Relaxed structures from a DFT study of O on C's site near the interface of SiO2 on the polar faces of 4H-SiC

They can include metastable forms and reference structures, such as a clean host or a free molecule. Learned potentials proposed many of the starting structures, and made any amorphous part.

A periodic cell (C181H16O127Si240, charge +1, net moment 1 μB), relaxed in HSE06:
564
Lattice="10.6704 11.089 0 -11.524 11.089 0 -0.8096 0.6209 25.9901" pbc="T T T"
C 4.057 4.622 0.508
C 3.629 15.714 0.52
C 3.163 7.611 0.633
C 2.739 18.706 0.638
C 0.964 5.289 0.728
C -4.946 6.855 0.714
C 6.154 6.85 0.709
C -2.826 9.023 0.711
C 8.268 9.024 0.713
C -3.559 12.127 0.74
C 7.532 12.128 0.746
C -6.59 12.714 0.655
C 4.502 12.703 0.685
C 0.541 16.383 0.735
C 1.884 2.372 0.77
C -1.088 3.043 0.802
C -1.919 6.057 0.811
C 0.176 8.278 0.814
C -5.793 9.81 0.79
C 5.3 9.806 0.805
C 2.315 10.549 0.784
C -8.781 10.553 0.771
C -0.673 11.195 0.781
C 10.421 11.195 0.779
C 1.46 13.463 0.778
C -1.509 14.133 0.803
C -4.491 14.968 0.784
C 6.598 14.968 0.794
C -2.34 17.149 0.813
C -0.247 19.372 0.816
Si 2.747 5.835 1.17
Si -7.899 13.974 1.238
Si 2.323 16.935 1.182
Si -6.224 8.08 1.34
Si 4.874 8.067 1.323
Si 1.887 8.803 1.338
Si -4.064 10.319 1.278
Si 7.033 10.321 1.28
Si 3.198 13.98 1.252
Si -5.789 16.203 1.292
Si 5.305 16.212 1.305
Si 0.602 3.568 1.392
Si -2.366 4.31 1.398
Si -0.234 6.571 1.439
Si -3.248 7.314 1.354
Si -1.121 9.493 1.382
Si -7.064 11.035 1.369
Si 4.026 11.023 1.393
Si -10.067 11.742 1.39
Si 1.028 11.746 1.393
Si -4.928 13.254 1.356
Si 6.167 13.256 1.371
Si 0.179 14.663 1.398
Si -2.787 15.401 1.396
Si -0.654 17.668 1.445
Si -3.671 18.402 1.352
Si 1.466 19.901 1.352
Si -1.545 20.583 1.385
Si -1.893 12.448 1.508
Si 9.203 12.446 1.509
C 2.746 5.825 3.126
C 2.322 16.927 3.133
C -3.223 7.313 3.238
C 4.877 8.045 3.219
C -6.221 8.068 3.223
C 1.893 8.782 3.239
C -4.061 10.306 3.197
C 7.028 10.307 3.202
C -7.062 11.029 3.247
C -4.928 13.23 3.241
C -7.905 13.975 3.166
C 3.193 13.977 3.178
C -5.796 16.183 3.193
C 5.297 16.196 3.204
C -3.654 18.401 3.237
C 1.476 19.889 3.239
C 0.614 3.598 3.27
C -2.369 4.349 3.269
C -0.23 6.557 3.292
C -1.096 9.513 3.265
C 4.022 10.991 3.311
C -10.058 11.749 3.268
C 1.042 11.752 3.274
C -1.921 12.471 3.341
C 9.17 12.47 3.344
C 6.159 13.23 3.254
C 0.192 14.693 3.275
C -2.79 15.44 3.268
C -0.652 17.656 3.298
C -1.529 20.605 3.266
Si 2.337 4.106 3.822
Si 4.445 6.304 3.814
Si 1.483 7.039 3.845
Si -4.507 8.567 3.838
Si 6.592 8.567 3.824
Si 3.59 9.237 3.796
Si -6.215 14.459 3.843
Si 1.913 15.215 3.832
Si 4.019 17.429 3.83
Si 0.207 1.885 3.927
Si -0.66 4.83 3.894
Si -3.663 5.591 3.859
Si -1.52 7.796 3.889
Si -7.492 9.302 3.87
Si 0.614 10.024 3.872
Si -2.372 10.746 3.901
Si 8.724 10.745 3.906
Si -5.353 11.509 3.865
Si 5.746 11.512 3.881
Si -8.341 12.257 3.86
Si 2.751 12.268 3.876
Si -0.219 12.983 3.929
Si -3.227 13.716 3.893
Si 7.868 13.717 3.9
Si 4.881 14.476 3.854
Si -1.081 15.929 3.897
Si -4.089 16.674 3.853
Si 1.068 18.158 3.857
Si -1.946 18.889 3.89
Si 0.189 21.109 3.885
O 3.513 8.898 5.58
C 2.34 4.107 5.732
C -3.654 5.599 5.749
C 4.45 6.301 5.72
C 1.481 7.039 5.742
C -4.505 8.565 5.736
C 6.544 8.577 5.723
C -6.212 14.452 5.742
C 1.911 15.235 5.74
C -4.089 16.681 5.744
C 4.024 17.438 5.732
C 1.058 18.169 5.75
C 0.197 1.889 5.798
C -0.657 4.84 5.771
C -1.507 7.805 5.77
C -7.492 9.303 5.762
C 0.668 10.022 5.764
C 8.714 10.749 5.784
C -2.359 10.751 5.78
C -5.349 11.498 5.755
C 5.769 11.534 5.766
C -8.341 12.253 5.761
C 2.742 12.311 5.77
C -0.223 12.983 5.801
C -3.227 13.718 5.772
C 7.877 13.73 5.777
C 4.887 14.482 5.752
C -1.084 15.938 5.773
C -1.956 18.898 5.77
C 0.188 21.116 5.777
Si 0.635 3.617 6.382
Si -2.369 4.365 6.377
Si 2.756 5.811 6.385
Si -0.231 6.56 6.372
Si -3.233 7.33 6.364
Si 4.903 7.979 6.357
Si -6.213 8.07 6.373
Si 1.854 8.734 6.38
Si -1.077 9.525 6.398
Si -4.076 10.273 6.397
Si 7.009 10.284 6.407
Si -7.058 11.021 6.392
Si -10.044 11.752 6.406
Si 1.061 11.766 6.414
Si -1.943 12.484 6.388
Si 9.149 12.483 6.391
Si -4.936 13.216 6.379
Si 6.171 13.256 6.393
Si -7.911 13.967 6.388
Si 3.185 14.022 6.403
Si 0.214 14.722 6.385
Si -2.796 15.447 6.373
Si -5.789 16.169 6.36
Si 5.303 16.212 6.367
Si 2.331 16.948 6.388
Si -0.649 17.669 6.372
Si -3.672 18.413 6.36
Si 1.478 19.89 6.392
Si -1.518 20.62 6.402
Si 4.09 11.271 6.511
C -5.369 5.123 8.247
C -0.207 6.585 8.242
C -3.231 7.34 8.236
C 4.862 8.085 8.223
C 1.94 8.806 8.24
C -2.794 15.45 8.247
C -5.801 16.202 8.237
C -0.642 17.677 8.244
C -3.671 18.43 8.229
C 0.645 3.628 8.257
C -2.362 4.366 8.252
C 2.759 5.838 8.274
C -6.209 8.071 8.266
C -9.191 8.803 8.28
C -1.074 9.541 8.275
C -4.077 10.284 8.285
C 7.01 10.286 8.288
C -7.06 11.023 8.286
C -10.045 11.76 8.292
C 1.059 11.766 8.293
C -1.944 12.484 8.256
C 9.149 12.482 8.259
C -4.942 13.217 8.258
C 6.16 13.232 8.271
C -7.91 13.973 8.283
C 3.188 13.994 8.297
C 0.219 14.723 8.259
C 2.331 16.942 8.283
C -1.516 20.628 8.282
C 4.046 11.067 8.35
Si -1.933 6.122 8.827
Si -1.482 14.2 8.85
Si -4.531 14.947 8.835
Si 6.57 14.963 8.844
Si -2.363 17.208 8.821
Si -1.057 3.109 8.851
Si 1.052 5.343 8.911
Si -4.931 6.841 8.892
Si -7.908 7.575 8.92
Si 3.188 7.558 8.913
Si 0.204 8.305 8.888
Si -2.796 9.051 8.902
Si -5.785 9.788 8.923
Si 5.309 9.8 8.925
Si -8.764 10.526 8.917
Si 2.339 10.539 8.919
Si -11.761 11.269 8.91
Si -0.66 11.274 8.909
Si -3.647 12.011 8.917
Si 7.449 12.018 8.924
Si -6.639 12.741 8.941
Si -9.614 13.49 8.926
Si 1.487 13.504 8.932
Si -7.49 15.692 8.917
Si 3.607 15.716 8.928
Si 0.626 16.443 8.913
Si -5.363 17.923 8.873
Si -0.229 19.395 8.902
Si -3.228 20.141 8.904
Si 4.466 12.784 8.978
C -1.043 3.098 10.708
C -1.93 6.128 10.67
C -1.469 14.188 10.706
C -4.541 14.942 10.68
C 6.559 14.948 10.69
C -2.364 17.216 10.665
C 1.054 5.346 10.814
C -4.928 6.839 10.784
C -7.903 7.576 10.822
C 3.195 7.573 10.808
C 0.205 8.303 10.774
C -2.795 9.052 10.792
C -5.785 9.79 10.824
C 5.309 9.789 10.82
C -8.768 10.529 10.802
C 2.33 10.53 10.799
C -11.765 11.279 10.797
C -0.664 11.282 10.794
C -3.643 12.018 10.822
C 7.45 12.02 10.828
C -9.615 13.503 10.827
C 1.485 13.507 10.833
C -7.486 15.701 10.817
C 3.613 15.711 10.829
C 0.625 16.438 10.818
C -5.365 17.929 10.766
C -0.233 19.389 10.788
C -3.23 20.141 10.792
C -6.643 12.743 10.865
C 4.458 12.763 10.893
Si -2.361 4.362 11.094
Si -2.791 15.449 11.088
Si -5.323 5.104 11.394
Si 2.765 5.846 11.449
Si -0.253 6.567 11.391
Si -3.212 7.306 11.387
Si -9.2 8.806 11.419
Si 1.901 8.806 11.416
Si -1.078 9.55 11.389
Si -4.074 10.286 11.438
Si 7.021 10.287 11.44
Si -10.051 11.769 11.407
Si 1.047 11.773 11.408
Si -4.917 13.258 11.449
Si -5.754 16.187 11.38
Si -0.686 17.656 11.395
Si -3.644 18.395 11.38
Si -1.51 20.637 11.394
Si -1.509 1.431 11.457
Si 0.605 3.624 11.457
Si -6.194 8.068 11.466
Si 4.9 8.067 11.461
Si -7.074 11.003 11.481
Si 4.024 11.011 11.482
Si -1.936 12.521 11.453
Si 6.185 13.268 11.466
Si -7.923 13.993 11.5
Si 3.174 14.007 11.515
Si 0.177 14.718 11.459
Si 2.337 16.943 11.458
C -2.355 4.344 12.815
C -2.784 15.432 12.809
C -5.277 5.089 13.27
C 2.786 5.864 13.349
C -0.281 6.539 13.287
C -3.193 7.275 13.277
C -9.22 8.802 13.29
C 1.881 8.801 13.285
C -1.076 9.562 13.254
C -4.075 10.285 13.323
C 7.019 10.285 13.324
C -10.047 11.772 13.261
C 1.052 11.773 13.261
C -5.706 16.177 13.256
C -0.714 17.625 13.292
C -3.626 18.362 13.271
C -1.509 20.651 13.259
C -1.513 1.458 13.429
C 0.565 3.631 13.404
C -6.177 8.061 13.404
C 4.919 8.06 13.396
C -7.077 10.985 13.401
C 4.021 10.987 13.4
C -1.94 12.546 13.425
C -4.902 13.272 13.376
C 6.199 13.276 13.39
C 0.136 14.721 13.407
C 2.356 16.955 13.359
C -7.941 14.016 13.457
C 3.154 14.021 13.47
Si -0.9 4.8 13.841
Si -3.456 5.443 13.791
Si -1.498 7.82 13.838
Si -1.332 15.887 13.84
Si -3.886 16.53 13.783
Si -1.931 18.907 13.838
Si -2.737 2.889 13.878
Si -6.542 6.305 13.923
Si 4.556 6.303 13.914
Si 1.423 7.077 13.888
Si -10.48 10.052 13.881
Si 0.62 10.051 13.878
Si -2.366 10.778 13.924
Si 8.729 10.779 13.927
Si -3.168 13.975 13.869
Si 0.991 18.168 13.894
Si 0.226 1.878 13.991
Si 2.247 4.202 14.037
Si -4.431 8.532 13.957
Si 6.664 8.531 13.953
Si -7.542 9.22 14.034
Si 3.557 9.22 14.031
Si -5.353 11.524 13.963
Si 5.744 11.525 13.968
Si -8.363 12.24 13.96
Si 2.735 12.243 13.963
Si -0.202 12.967 13.99
Si -6.174 14.51 13.953
Si 4.924 14.513 13.966
Si 1.816 15.294 14.046
C -2.37 4.417 15.131
C -2.807 15.502 15.125
H 1.264 7.148 15.335
H 0.827 18.239 15.34
O -6.305 6.169 15.549
O 4.795 6.167 15.54
O -1.552 7.948 15.467
O -10.431 10.22 15.523
O 0.671 10.216 15.52
O -1.99 19.033 15.466
O 0.427 1.663 15.649
O 1.988 4.493 15.649
O -4.1 8.564 15.584
O 6.99 8.563 15.581
O -7.776 8.942 15.648
O 3.325 8.94 15.644
O -2.356 10.513 15.551
O 8.733 10.513 15.554
O -5.46 11.539 15.577
O 5.633 11.534 15.582
O -8.574 12.121 15.587
O 2.524 12.117 15.589
O 0 12.748 15.647
O -6.009 14.727 15.581
O 5.088 14.729 15.593
O 1.553 15.583 15.658
Si -2.605 9.004 16.12
Si -3.04 20.092 16.12
H -2.386 4.459 16.216
Si -9.998 11.637 16.216
Si 1.1 11.633 16.215
H -2.826 15.542 16.21
Si -6.341 16.009 16.511
Si 4.753 16.012 16.521
H -0.705 1.771 17.093
Si 2.396 5.14 17.087
O 2.439 6.754 17.078
Si 3.072 8.249 17.107
Si -8.029 8.252 17.11
Si -5.308 11.842 17.143
Si 5.788 11.839 17.147
H -1.13 12.861 17.087
Si 1.965 16.231 17.095
O 2.008 17.845 17.084
O -4.078 12.867 17.323
O 7.018 12.864 17.327
O -7.649 15.664 17.391
O 3.444 15.666 17.398
O -5.259 16.372 17.647
O -4.836 5.286 17.657
O -2.344 8.942 17.686
O -6.642 12.553 17.74
O 4.454 12.551 17.743
O -2.777 20.032 17.686
O -6.574 8.195 17.794
O 4.527 8.192 17.792
O -9.879 11.497 17.815
O 1.216 11.492 17.814
O -5.035 10.409 17.856
O 6.061 10.407 17.86
O -1.512 12.638 17.945
O -1.086 1.548 17.951
O -9.027 9.102 18.057
O 2.074 9.1 18.055
O 1.504 4.594 18.32
O 1.076 15.685 18.329
Si -2.921 13.249 18.383
Si 8.173 13.245 18.389
O -2.393 3.778 18.513
O -2.814 14.87 18.507
Si -5.526 9.075 18.636
Si 5.571 9.071 18.638
O -2.158 6.478 18.708
O -2.581 17.569 18.707
Si -2.714 7.986 18.93
Si -9.626 10.324 18.934
Si 1.473 10.32 18.932
Si -3.14 19.076 18.931
O -4.324 8.076 19.035
O -4.75 19.162 19.039
Si -6.978 13.31 19.136
Si 4.117 13.309 19.139
Si -5.654 16.131 19.241
Si -5.23 5.041 19.251
O -8.539 13.699 19.267
O 2.556 13.695 19.268
O -6.05 14.578 19.404
O 5.044 14.578 19.41
Si -2.413 5.073 19.486
Si -2.836 16.163 19.483
Si 1.881 3.714 19.643
Si 1.453 14.8 19.647
H -6.28 5.938 19.725
O 0.067 10.018 19.655
H -6.704 17.028 19.713
O -0.362 21.115 19.659
O 7.743 12.546 19.784
O -3.351 12.551 19.779
O -6.234 9.564 19.988
O 4.86 9.56 19.989
O -3.887 5.23 20.134
O -4.312 16.32 20.127
O 0.525 3.013 20.181
O -8.589 10.663 20.152
O 2.508 10.659 20.153
O 0.097 14.099 20.184
O -2.054 8.593 20.258
O -6.571 12.259 20.283
O 4.525 12.257 20.285
O -2.479 19.684 20.258
O -1.322 4.85 20.648
O -1.748 15.939 20.647
Si -7.042 10.772 20.664
Si 4.054 10.769 20.665
Si -1.011 9.687 20.811
Si -1.435 20.776 20.815
O 2.433 4.658 20.869
O 2.009 15.738 20.877
Si -0.517 3.597 21.286
O -1.852 10.975 21.31
O 9.242 10.971 21.318
Si 8.245 12.25 21.282
Si -2.851 12.252 21.277
Si -0.945 14.686 21.288
O -1.553 2.455 21.735
O -1.982 13.546 21.737
O 1.055 6.695 21.762
O 0.637 17.779 21.77
O -0.246 9.009 22.07
O -0.666 20.094 22.069
Si 1.653 5.242 22.169
O -6.583 10.686 22.217
O 4.514 10.683 22.218
O -4.173 12.023 22.206
O 6.922 12.025 22.214
Si 1.23 16.324 22.177
O 0.412 4.215 22.483
O -0.016 15.301 22.486
Si 0.192 7.63 22.759
Si -0.228 18.717 22.763
Si -5.472 11.525 23.061
Si 5.622 11.522 23.066
O -1.124 6.784 23.222
O -1.546 17.872 23.224
O 2.532 5.493 23.508
O 2.11 16.56 23.516
O -6.293 12.653 23.848
O 4.793 12.639 23.861
O 1.142 7.919 24.046
O -2.272 4.454 24.13
O -2.691 15.545 24.13
O 0.718 19.001 24.052
O -7.409 14.78 24.237
O -1.348 2.025 24.339
O -6.025 5.986 24.332
O -7.165 8.178 24.288
O -4.423 8.239 24.307
O 3.934 8.179 24.287
O -4.931 10.645 24.292
O 6.161 10.64 24.298
O -1.757 13.117 24.341
O 3.707 14.776 24.276
O -6.451 17.074 24.324
O -4.847 19.326 24.305
O -8.719 10.11 24.352
O 2.386 10.113 24.363
O -2.386 10.372 24.362
O -11.1 11.245 24.354
O 0.001 11.236 24.365
O -8.896 12.663 24.382
O 2.197 12.669 24.401
O -2.815 21.459 24.362
Si -1.508 5.868 24.487
Si -1.928 16.96 24.49
Si -7.848 16.254 24.608
Si 3.252 16.252 24.623
Si -5.784 7.508 24.837
Si 5.317 7.505 24.829
Si -8.661 8.556 24.777
Si 2.437 8.554 24.77
Si -3.786 9.669 24.844
Si 7.312 9.668 24.846
Si -7.443 13.284 24.759
Si 3.655 13.276 24.781
Si -9.6 11.316 24.918
Si 1.5 11.316 24.927
Si -1.466 11.624 24.907
Si 9.629 11.623 24.906
Si -2.306 3.114 25.068
Si -2.722 14.205 25.068
O -0.102 5.654 25.309
O -0.524 16.745 25.316
O -2.54 6.758 25.372
O -4.068 13.222 25.358
O 7.014 13.226 25.363
O -2.963 17.849 25.374
H 0.992 3 25.666
H -0.653 8.854 25.709
H -6.631 10.441 25.688
H 4.452 10.453 25.702
H 0.57 14.095 25.674
H -5.268 15.574 25.679
H 5.816 15.572 25.69
H -1.075 19.948 25.711
